First-principles data

Task: estimate the r2SCAN+rVV10 result for Cs2CdH2Br6 (C2/m).
Answer: average partial charge on cesium by Bader partitioning 0.86 e, average partial charge on cadmium by Bader partitioning 1.06 e, average partial charge on hydrogen by Bader partitioning 0.22 e and average partial charge on bromine by Bader partitioning -0.54 e

Task: estimate the r²SCAN result for AlScZn (P-6m2, No. 187).
Answer: enthalpy of formation -0.48 eV atom⁻¹